Simulation summary

SiOCH, modeled as methylated amorphous SiO2 with 2.8 Si-CH3 and 1.4 OH per nm², reaction OctPO3H2 → C8H18O3P* + H* (by O-H scission, opening one of the surface's Si-O bonds; OctPO3H2 = octylphosphonic acid), supercell area of 2.90 nm² / HSE06-D3(BJ)//r2SCAN+rVV10 (remark: not checked against measurements; one patch of a glass that a learned potential made; the slab may have a lower form) / E(adsorbed products) − E(separated reactants), with the surface annealed -0.34 eV
Mo (110), bare, reaction GaMe3 → GaMe2* + Me* (GaMe3 = trimethylgallium), supercell area of 1.12 nm² / optB88-vdW//r2SCAN+rVV10 (remark: not checked against measurements) / reaction energy before product desorption, relative to the separated reactants -2.48 eV